Calculated properties

| Formula | Symmetry | Functional | Theoretical band gap [eV] |
|---|---|---|---|
| CsIn₄Br₅ | I4/mmm, no. 139 | HSEsol | 2.11 |
| CaZn₂P₂ | P3̄m1, no. 164 | DD-RSH-CAM with spin-orbit coupling | 1.60 |
| K₂Cr(BO₃)₂ | R3̄m, no. 166 | r2SCAN+rVV10 | 0.00 |
| FeIn₂O₄(OH) | P3m1, no. 156 | r²SCAN | 1.34 |
| Ba3Lu2Hf3O12 | R3 | HSE06 | 5.82 |
| PbIBr | Pnma | G0W0 with spin-orbit coupling | 3.17 |
| Ba2MgAs2O6 | R-3m | HSE06 | 4.50 |
| Sr₃PtPb | Pnma, no. 62 | HSE06 | 0.00 |